First-principles data

optB88-vdW//r2SCAN+rVV10 run on bare TiN(100) surface, bis(ethylcyclopentadienyl)ruthenium adsorbed on a full inhibitor layer of acetylacetone (enol) (bound by Hacac → C5H7O2* + ½ H2; 3.4 per nm²), surface cell area 1.78 nm² (remark: not checked against measurements; its electronic state is in doubt) finished: molecular adsorption energy, E(surface + molecule) − E(surface) − E(molecule) = -0.78 eV
transition-state theory on rev-vdW-DF2//r2SCAN+rVV10 run on bare Cu(111) surface, reaction Ru(dmbd)(CO)3 → Ru(CO)3* + dmbd* (Ru(dmbd)(CO)3 = tricarbonyl(2,3-dimethylbutadiene)ruthenium) at a full inhibitor layer of pyridine (bound by pyridine → C5H4N* + ½ H2; 4.7 per nm²), 1.48 nm² supercell, gas pressure 10 Pa (remark: not checked against measurements; a surface atom is drawn up, over an unknown barrier; from a constrained structure, not a true saddle; the final products' energy is unknown; with estimated vibrations) finished: log10 of net reaction events per site per second at 150 °C, disregarding competing reactions = -41.5, log10 of net reaction events per site per second at 250 °C, disregarding competing reactions = -34.3, log10 of net reaction events per site per second at 350 °C, disregarding competing reactions = -29.3
transition-state theory on HSE06-D3(BJ)//r2SCAN+rVV10 run on hydrogen-passivated (2×1) reconstruction of the silicon (001) surface, outside the reaction site, reaction SiH2Cl* → SiH* + HCl(g) (elimination from an adsorbed fragment; the group's Cl leaves with one of its own H atoms) at the two atoms of one dimer (Ge-SiH2Cl and Ge-H), 2.36 nm² supercell (remark: not checked against measurements) finished: log10(k/s⁻¹) from the start of the reaction path at 400 °C = -7.7, log10(k/s⁻¹) from the start of the reaction path at 600 °C = -2.7, log10(k/s⁻¹) from the start of the reaction path at 800 °C = 0.4, log10(k/s⁻¹) from the start of the reaction path at 1000 °C = 2.5
CCSD(T)//ωB97X-D3(BJ) run on dissociative electron ionisation of an isolated RuI4 molecule giving neutral RuI3, I⁺ and 2 outgoing electrons (remark: not checked against measurements; includes a large, rough spin-orbit shift) finished: 0 K thermochemical limit for the reaction = 11.98 eV
RPBE//rev-vdW-DF2 run on tungsten (110) substrate carrying an adsorbed layer of atomic boron, supercell area of 1.14 nm² finished: mean energy of formation per adsorbate from BH3(g) and H2(g) at 0.9 per nm² = -1.02 eV, mean energy of formation per adsorbate from BH3(g) and H2(g) at 5.3 per nm² = -1.35 eV, mean energy of formation per adsorbate from BH3(g) and H2(g) at 7.9 per nm² = -1.36 eV, mean energy of formation per adsorbate from BH3(g) and H2(g) at 14.9 per nm² = -1.24 eV, mean energy of formation per adsorbate from BH3(g) and H2(g) at 16.7 per nm² = -1.22 eV, mean energy of formation per adsorbate from BH3(g) and H2(g) at 23.7 per nm² = -1.21 eV
optB88-vdW//rev-vdW-DF2 run on CCHCH2O(ads) → CCHCHO(ads) + H(ads) on the Co(0001) surface (remark: the same calculation in rev-vdW-DF2 missed its lab check) finished: forward activation barrier from the adsorbed reactant = 0.84 eV
r2SCAN + T-matrix and Boltzmann transport run on zinc-blende AlP [F-43m], F on P's site, neutral, F relaxed off the site, like an interstitial beside a vacancy, 1e20 defects/cm³ (remark: this method missed its lab check) finished: κ_L at 200 K = 60.0 W m-1 K-1, κ_L at 400 K = 34.6 W m-1 K-1, κ_L at 600 K = 25.4 W m-1 K-1
r2SCAN run on interstitial Cl in amorphous Ga-Zn oxide (Ga:Zn = 1:1), at a site where it rests at charge -1 as a chloride ion, with Cl bonded to Zn at 2.34 Å, Ga at 2.58 Å, Zn at 2.79 Å, Fermi level at the conduction band minimum, against ½Cl2 (remark: a learned potential made the glass; not checked against measurements; one site in one model) finished: energy of formation for charge state -1 = -1.12 eV